Q: What does r2SCAN meta-GGA give for monoclinic ordered Cs0.5Li0.5O (C2/c)?
A: The mean distance from the Li site to its 4 nearest neighbours is 1.866 Å.